Computed values

Crystal & System & Method & Result \\
\hline
sixth transition state in the aqueous cleavage of the Si-N bond of Si(NH2)3-N(SiH3)2 (a cluster model of silicon nitride) by HF with HCl & 3 further explicit waters, etchant at 1 mol/L, its parts already together, associative path; at this point: Si-N breaks & ωB97M-V/SMD//B3LYP-D4 & Si-N Wiberg bond order (bond to the leaving group) 0.21; intrinsic atomic orbital charge on the central Si 1.79 e; intrinsic atomic orbital charge on the leaving N -1.14 e \\
second transition structure along the aqueous pathway for H$_{2}$SO$_{4}$-facilitated Si–N scission by water in silicon nitride modeled as a Si(NHSiH$_{3}$)$_{2}$F-NHSiH$_{3}$ cluster & 3 further explicit waters, etchant at 1 mol/L, its parts already together, associative path; at this point: H transfer & ωB97M-V/SMD//B3LYP-D4 & Si-N Wiberg bond order (bond to the leaving group) 0.55; intrinsic atomic orbital charge on the central Si 1.79 e; intrinsic atomic orbital charge on the leaving N -0.95 e \\
first-formed intermediate of the etch step in which aqueous OH⁻ breaks the Si-N linkage of the silicon nitride model compound Si(NHSiH$_{3}$)$_{2}$(OH)-NHSiH$_{3}$ & 3 further explicit waters, etchant at 1 mol/L, associative path; at this point: adduct & ωB97M-V/SMD//B3LYP-D4 & Si-N Wiberg bond order (bond to the leaving group) 0.72; intrinsic atomic orbital charge on the central Si 1.72 e; intrinsic atomic orbital charge on the leaving N -1.17 e \\
the second transition state in the aqueous cleavage of the Si-N bond of Si(NH2)F2-NH2 (a cluster model of silicon nitride) by HF with H3O⁺ & 3 further explicit waters, etchant at 1 mol/L, its parts already together, associative path; at this point: H transfer & ωB97M-V/SMD//B3LYP-D4 & Si-N Wiberg bond order (bond to the leaving group) 0.48; intrinsic atomic orbital charge on the central Si 2.01 e; intrinsic atomic orbital charge on the leaving N -0.79 e \\
second transition state in the aqueous cleavage of the Si-N bond of Si(OH)2-NH in the ring Si(OH)2NH(SiH2NH)3 (a cluster model of silicon nitride) by F⁻ & 3 further explicit waters, etchant at 1 mol/L, associative path; at this point: H transfer & ωB97M-V/SMD//B3LYP-D4 & Si-N Wiberg bond order (bond to the leaving group) 0.77; intrinsic atomic orbital charge on the central Si 1.83 e; intrinsic atomic orbital charge on the leaving N -1.19 e \\
second transition state in the aqueous cleavage of the Si-N bond of Si(NH2)2(OH)-NH2 (a cluster model of silicon nitride) by HF with H3O⁺ & 3 further explicit waters, etchant at 1 mol/L, its parts already together, associative path; at this point: Si-N breaks & ωB97M-V/SMD//B3LYP-D4 & Si-N Wiberg bond order (bond to the leaving group) 0.08; intrinsic atomic orbital charge on the central Si 1.93 e; intrinsic atomic orbital charge on the leaving N -0.86 e \\
the second intermediate in the aqueous cleavage of the Si-N bond of Si(NHSiH3)2(NH2)-NH2 (a cluster model of silicon nitride) by F⁻ & 3 further explicit waters, etchant at 1 mol/L, associative path; at this point: adduct & ωB97M-V/SMD//B3LYP-D4 & Si-N Wiberg bond order (bond to the leaving group) 0.45; intrinsic atomic orbital charge on the central Si 1.75 e; intrinsic atomic orbital charge on the leaving N -0.78 e; Si-F Wiberg bond order (new bond) 0.44 \\
first TS in the Si-N bond-breaking reaction of OH⁻(aq) with the SiBN model cluster Si(OH)$_{3}$-NHBH$_{2}$ & 3 further explicit waters, etchant at 1 mol/L, associative path; at this point: Si-O forms & ωB97M-V/SMD//B3LYP-D4 & Si-N Wiberg bond order (bond to the leaving group) 0.63; intrinsic atomic orbital charge on the central Si 1.85 e; intrinsic atomic orbital charge on the leaving N -0.95 e; Si-O Wiberg bond order (forming bond) 0.24 \\
third transition state of H$_{3}$PO$_{4}$ attack on the silicon nitride model cluster Si(NH$_{2}$)(OH)$_{2}$-NHSiH$_{3}$ in aqueous solution (Si–N cleavage pathway) & 3 further explicit waters, etchant at 1 mol/L, associative path; at this point: Si-N breaks & ωB97M-V/SMD//B3LYP-D4 & Si-N Wiberg bond order (bond to the leaving group) 0.14; intrinsic atomic orbital charge on the central Si 1.90 e; intrinsic atomic orbital charge on the leaving N -1.00 e \\
fifth intermediate in the aqueous cleavage of the Si-N bond of Si(NH2)2F-NHSiH3 (a cluster model of silicon nitride) by HF2⁻ & 4 further explicit waters, etchant at 1 mol/L, associative path; at this point: adduct & ωB97M-V/SMD//B3LYP-D4 & Si-N Wiberg bond order (bond to the leaving group) 0.39; intrinsic atomic orbital charge on the central Si 1.84 e; intrinsic atomic orbital charge on the leaving N -0.92 e \\
TS3 for Si–N cleavage in Si(NH$_{2}$)F$_{2}$-N(SiH$_{3}$)$_{2}$ (Si3N4 cluster model) by OH⁻ in water & 3 further explicit waters, etchant at 1 mol/L, associative path; at this point: Si-O forms and H transfer & ωB97M-V/SMD//B3LYP-D4 & Si-N Wiberg bond order (bond to the leaving group) 0.67; intrinsic atomic orbital charge on the central Si 1.89 e; intrinsic atomic orbital charge on the leaving N -1.34 e; Si-O Wiberg bond order (forming bond) 0.09 \\
the first transition state in the aqueous cleavage of the Si-N bond of Si(NH2)3-NHSiH3 (a cluster model of silicon nitride) by NH3 & 3 further explicit waters, etchant at 1 mol/L, associative path; at this point: Si-N forms & ωB97M-V/SMD//B3LYP-D4 & Si-N Wiberg bond order (bond to the leaving group) 0.76; intrinsic atomic orbital charge on the central Si 1.70 e; intrinsic atomic orbital charge on the leaving N -1.18 e; Si-N Wiberg bond order (forming bond) 0.18 \\
first transition state in the aqueous cleavage of the Si-N bond of Si(NH2)3-N(SiH3)2 (a cluster model of silicon nitride) by HF with H3PO4 & 3 further explicit waters, etchant at 1 mol/L, its parts already together, associative path; at this point: Si-F forms & ωB97M-V/SMD//B3LYP-D4 & Si-N Wiberg bond order (bond to the leaving group) 0.78; intrinsic atomic orbital charge on the central Si 1.75 e; intrinsic atomic orbital charge on the leaving N -1.31 e; Si-F Wiberg bond order (forming bond) 0.22 \\
second transition state in the aqueous cleavage of the Si-N bond of Si(OH)3-NH2 (a cluster model of silicon nitride) by water & 2 further explicit waters, in pure water, associative path; at this point: Si-N breaks & ωB97M-V/SMD//B3LYP-D4 & Si-N Wiberg bond order (bond to the leaving group) 0.22; intrinsic atomic orbital charge on the central Si 1.90 e; intrinsic atomic orbital charge on the leaving N -0.81 e \\
second intermediate in the aqueous cleavage of the Si-N bond of Si(NH2)3-NHSiF3 (a cluster model of silicon nitride) by acid hydrolysis with H3O⁺ & 3 further explicit waters, etchant at 1 mol/L, associative path; at this point: adduct & ωB97M-V/SMD//B3LYP-D4 & Si-N Wiberg bond order (bond to the leaving group) 0.64; intrinsic atomic orbital charge on the central Si 1.76 e; intrinsic atomic orbital charge on the leaving N -1.24 e; Si-O Wiberg bond order (new bond) 0.72 \\
the intermediate in the aqueous cleavage of the Si-N bond of Si(NHSiH3)(NH2)2-NH2 (a cluster model of silicon nitride) by HF & 3 further explicit waters, etchant at 1 mol/L, associative path; at this point: adduct & ωB97M-V/SMD//B3LYP-D4 & Si-N Wiberg bond order (bond to the leaving group) 0.42; intrinsic atomic orbital charge on the central Si 1.77 e; intrinsic atomic orbital charge on the leaving N -0.78 e; Si-F Wiberg bond order (new bond) 0.47 \\